Computed values

HCHO adsorbed on the Si-terminated Mo3Si(110) surface by detailed balance with unit sticking on RPBE//rev-vdW-DF2 (remark: the same calculation in rev-vdW-DF2 missed its lab check on binding energies) → log10 of the desorption rate constant in s⁻¹ (200 °C) 10.9, log10 of the desorption rate constant in s⁻¹ (300 °C) 11.9, log10 of the desorption rate constant in s⁻¹ (400 °C) 12.6
Al(EtCp)Cl2 adsorbed on Al/Co-terminated CoAl(110) by detailed balance with unit sticking on RPBE//rev-vdW-DF2 (remark: the same calculation in rev-vdW-DF2 missed its lab check on binding energies) → log10 of the desorption rate constant in s⁻¹ (200 °C) 7.5, log10 of the desorption rate constant in s⁻¹ (300 °C) 9.6, log10 of the desorption rate constant in s⁻¹ (400 °C) 11.0
HCHO adsorbed on W(110) by detailed balance with unit sticking on rev-vdW-DF2 (remark: this method missed its lab check on binding energies) → log10 of the desorption rate constant in s⁻¹ (200 °C) -8.6, log10 of the desorption rate constant in s⁻¹ (300 °C) -4.1, log10 of the desorption rate constant in s⁻¹ (400 °C) -1.0
SiBr3Cl surface species on tetragonal MoSi2(110) with Mo and Si in the outermost layer by detailed balance with unit sticking on optB88-vdW//rev-vdW-DF2 (remark: the same calculation in rev-vdW-DF2 missed its lab check on binding energies) → log10 of the desorption rate constant in s⁻¹ (200 °C) -9.2, log10 of the desorption rate constant in s⁻¹ (300 °C) -4.7, log10 of the desorption rate constant in s⁻¹ (400 °C) -1.6
NbF4 adsorbed on the Si-terminated NbSi2(10-12) surface by detailed balance with unit sticking on rev-vdW-DF2 (remark: this method missed its lab check on binding energies; some starts fell apart, so it may be short-lived) → log10 of the desorption rate constant in s⁻¹ (200 °C) -4.8, log10 of the desorption rate constant in s⁻¹ (300 °C) -0.9, log10 of the desorption rate constant in s⁻¹ (400 °C) 1.7
atomic I adsorbed on Si-terminated C49-TiSi2(021) (axes a < c < b) by detailed balance with unit sticking on RPBE//rev-vdW-DF2 (remark: the same calculation in rev-vdW-DF2 missed its lab check on binding energies) → log10 of the desorption rate constant in s⁻¹ (200 °C) -9.0, log10 of the desorption rate constant in s⁻¹ (300 °C) -5.0, log10 of the desorption rate constant in s⁻¹ (400 °C) -2.1
HCl adsorbed on the Si-terminated TaSi2(10-12) surface by detailed balance with unit sticking on r2SCAN+rVV10//rev-vdW-DF2 (remark: the same calculation in rev-vdW-DF2 missed its lab check on binding energies) → log10 of the desorption rate constant in s⁻¹ (200 °C) 11.8, log10 of the desorption rate constant in s⁻¹ (300 °C) 12.1, log10 of the desorption rate constant in s⁻¹ (400 °C) 12.3
NH2CH2CH2NH2 adsorbed on the Al/Ni-terminated NiAl(110) surface by detailed balance with unit sticking on optB88-vdW//rev-vdW-DF2 (remark: the same calculation in rev-vdW-DF2 missed its lab check on binding energies) → log10 of the desorption rate constant in s⁻¹ (200 °C) 2.4, log10 of the desorption rate constant in s⁻¹ (300 °C) 5.1, log10 of the desorption rate constant in s⁻¹ (400 °C) 7.0
cyclo-CH2CH2CH2CH2CH2CH2 adsorbed on Ru(0001) by detailed balance with unit sticking on optB88-vdW//rev-vdW-DF2 (remark: the same calculation in rev-vdW-DF2 missed its lab check on binding energies) → log10 of the desorption rate constant in s⁻¹ (200 °C) 6.8, log10 of the desorption rate constant in s⁻¹ (300 °C) 8.3, log10 of the desorption rate constant in s⁻¹ (400 °C) 9.3
Al(N(CH3)2)I2* on Al-terminated γ-TiAl(110) by detailed balance with unit sticking on optB88-vdW//rev-vdW-DF2 (remark: the same calculation in rev-vdW-DF2 missed its lab check on binding energies; some starts fell apart, so it may be short-lived) → log10 of the desorption rate constant in s⁻¹ (200 °C) -8.3, log10 of the desorption rate constant in s⁻¹ (300 °C) -3.7, log10 of the desorption rate constant in s⁻¹ (400 °C) -0.4
O2 adsorbed on Ni-terminated δ-Ni2Si(100) (axes b < a < c) by detailed balance with unit sticking on optB88-vdW//rev-vdW-DF2 (remark: the same calculation in rev-vdW-DF2 missed its lab check on binding energies; some starts fell apart, so it may be short-lived) → log10 of the desorption rate constant in s⁻¹ (200 °C) -3.0, log10 of the desorption rate constant in s⁻¹ (300 °C) 0.3, log10 of the desorption rate constant in s⁻¹ (400 °C) 2.6
CH3N(CH3)CH2C(CH3)O/θ-CuAl2(001) (Al-terminated) by detailed balance with unit sticking on RPBE//rev-vdW-DF2 (remark: the same calculation in rev-vdW-DF2 missed its lab check on binding energies) → log10 of the desorption rate constant in s⁻¹ (200 °C) 6.3, log10 of the desorption rate constant in s⁻¹ (300 °C) 8.8, log10 of the desorption rate constant in s⁻¹ (400 °C) 10.4
F(ads) as an atomic adsorbate on Al-terminated Al3Ta(110) by detailed balance with unit sticking on rev-vdW-DF2 (remark: this method missed its lab check on binding energies) → log10 of the desorption rate constant in s⁻¹ (200 °C) -44.4, log10 of the desorption rate constant in s⁻¹ (300 °C) -34.1, log10 of the desorption rate constant in s⁻¹ (400 °C) -26.9
adsorbed [Ir(acac)(CO)2] on the (111) surface of iridium, acac: acetylacetonate by detailed balance with unit sticking on optB88-vdW//rev-vdW-DF2 (remark: the same calculation in rev-vdW-DF2 missed its lab check on binding energies) → log10 of the desorption rate constant in s⁻¹ (200 °C) -13.0, log10 of the desorption rate constant in s⁻¹ (300 °C) -7.5, log10 of the desorption rate constant in s⁻¹ (400 °C) -3.7
SiO adsorbed on Al/Sc-terminated Al3Sc(111) by detailed balance with unit sticking on rev-vdW-DF2 (remark: this method missed its lab check on binding energies) → log10 of the desorption rate constant in s⁻¹ (200 °C) -11.0, log10 of the desorption rate constant in s⁻¹ (300 °C) -6.3, log10 of the desorption rate constant in s⁻¹ (400 °C) -3.0
SiCl3CH2CHCH2 adsorbed on the Co/Si-terminated CoSi(100) surface by detailed balance with unit sticking on r2SCAN+rVV10//rev-vdW-DF2 (remark: the same calculation in rev-vdW-DF2 missed its lab check on binding energies; an adsorbed state has a lower form, perhaps behind a barrier; the slab's lower magnetic state isn't used) → log10 of the desorption rate constant in s⁻¹ (200 °C) 0.2, log10 of the desorption rate constant in s⁻¹ (300 °C) 3.4, log10 of the desorption rate constant in s⁻¹ (400 °C) 5.7
adsorbed MoOBr3 on Mo(111) by detailed balance with unit sticking on r2SCAN+rVV10//rev-vdW-DF2 (remark: the same calculation in rev-vdW-DF2 missed its lab check on binding energies; some starts fell apart, so it may be short-lived) → log10 of the desorption rate constant in s⁻¹ (200 °C) -45.5, log10 of the desorption rate constant in s⁻¹ (300 °C) -34.3, log10 of the desorption rate constant in s⁻¹ (400 °C) -26.5
cyclo[CH2CH2CH2CHCH]* on Si-terminated TiSi(210) (b < c < a setting) by detailed balance with unit sticking on optB88-vdW//rev-vdW-DF2 (remark: the same calculation in rev-vdW-DF2 missed its lab check on binding energies) → log10 of the desorption rate constant in s⁻¹ (200 °C) 7.9, log10 of the desorption rate constant in s⁻¹ (300 °C) 9.4, log10 of the desorption rate constant in s⁻¹ (400 °C) 10.4
adsorbed Al(CH3)2Cl on Cu(111) by detailed balance with unit sticking on rev-vdW-DF2 (remark: this method missed its lab check on binding energies) → log10 of the desorption rate constant in s⁻¹ (200 °C) 6.7, log10 of the desorption rate constant in s⁻¹ (300 °C) 8.5, log10 of the desorption rate constant in s⁻¹ (400 °C) 9.7
SiF2I2 adsorbed on the Ni/Si-terminated NiSi(111) surface by detailed balance with unit sticking on optB88-vdW//rev-vdW-DF2 (remark: the same calculation in rev-vdW-DF2 missed its lab check on binding energies) → log10 of the desorption rate constant in s⁻¹ (200 °C) 10.6, log10 of the desorption rate constant in s⁻¹ (300 °C) 11.6, log10 of the desorption rate constant in s⁻¹ (400 °C) 12.3
HfBr3 adsorbed on the Hf/N-terminated HfN(100) surface by detailed balance with unit sticking on rev-vdW-DF2 (remark: this method missed its lab check on binding energies) → log10 of the desorption rate constant in s⁻¹ (200 °C) -25.9, log10 of the desorption rate constant in s⁻¹ (300 °C) -18.2, log10 of the desorption rate constant in s⁻¹ (400 °C) -12.9
adsorbed CH2CHCHCO on Rh(111) by detailed balance with unit sticking on r2SCAN+rVV10//rev-vdW-DF2 (remark: the same calculation in rev-vdW-DF2 missed its lab check on binding energies; the slab's lower magnetic state isn't used) → log10 of the desorption rate constant in s⁻¹ (200 °C) -17.1, log10 of the desorption rate constant in s⁻¹ (300 °C) -10.7, log10 of the desorption rate constant in s⁻¹ (400 °C) -6.3
SiH2Cl2 adsorbed on the Co/Si-terminated CoSi2(110) surface by detailed balance with unit sticking on rev-vdW-DF2 (remark: this method missed its lab check on binding energies; some starts fell apart, so it may be short-lived) → log10 of the desorption rate constant in s⁻¹ (200 °C) 12.0, log10 of the desorption rate constant in s⁻¹ (300 °C) 12.6, log10 of the desorption rate constant in s⁻¹ (400 °C) 13.0
SiCl3F adsorbed at the Ru/Si-terminated (110) face of CsCl-type RuSi by detailed balance with unit sticking on r2SCAN+rVV10//rev-vdW-DF2 (remark: the same calculation in rev-vdW-DF2 missed its lab check on binding energies) → log10 of the desorption rate constant in s⁻¹ (200 °C) 11.5, log10 of the desorption rate constant in s⁻¹ (300 °C) 12.2, log10 of the desorption rate constant in s⁻¹ (400 °C) 12.6
SiH3F surface species on an WSi2(112) slab (tetragonal, Si-terminated) by detailed balance with unit sticking on rev-vdW-DF2 (remark: this method missed its lab check on binding energies) → log10 of the desorption rate constant in s⁻¹ (200 °C) 12.2, log10 of the desorption rate constant in s⁻¹ (300 °C) 12.6, log10 of the desorption rate constant in s⁻¹ (400 °C) 12.8
Si-terminated PtSi(011) slab (axes b < a < c) carrying adsorbed CH3C(O)CHCCH2 by detailed balance with unit sticking on optB88-vdW//rev-vdW-DF2 (remark: the same calculation in rev-vdW-DF2 missed its lab check on binding energies) → log10 of the desorption rate constant in s⁻¹ (200 °C) -14.5, log10 of the desorption rate constant in s⁻¹ (300 °C) -8.5, log10 of the desorption rate constant in s⁻¹ (400 °C) -4.3
atomic chlorine adsorbed on the Si-terminated (210) surface of HfSi (b < c < a setting) by detailed balance with unit sticking on RPBE//rev-vdW-DF2 (remark: the same calculation in rev-vdW-DF2 missed its lab check on binding energies) → log10 of the desorption rate constant in s⁻¹ (200 °C) -24.5, log10 of the desorption rate constant in s⁻¹ (300 °C) -17.8, log10 of the desorption rate constant in s⁻¹ (400 °C) -13.1
HF adsorbed on the Al-terminated Al3Ti(110) surface by detailed balance with unit sticking on RPBE//rev-vdW-DF2 (remark: the same calculation in rev-vdW-DF2 missed its lab check on binding energies) → log10 of the desorption rate constant in s⁻¹ (200 °C) 12.1, log10 of the desorption rate constant in s⁻¹ (300 °C) 12.3, log10 of the desorption rate constant in s⁻¹ (400 °C) 12.3
SiF3N(CH3)2 adsorbed on Si-terminated MnP-type RhSi(011) (axes b < a < c) by detailed balance with unit sticking on r2SCAN+rVV10//rev-vdW-DF2 (remark: the same calculation in rev-vdW-DF2 missed its lab check on binding energies) → log10 of the desorption rate constant in s⁻¹ (200 °C) 7.3, log10 of the desorption rate constant in s⁻¹ (300 °C) 9.1, log10 of the desorption rate constant in s⁻¹ (400 °C) 10.4
N2 adsorbed on the N/Ti-terminated TiN(100) surface by detailed balance with unit sticking on rev-vdW-DF2 (remark: this method missed its lab check on binding energies) → log10 of the desorption rate constant in s⁻¹ (200 °C) 10.4, log10 of the desorption rate constant in s⁻¹ (300 °C) 11.2, log10 of the desorption rate constant in s⁻¹ (400 °C) 11.6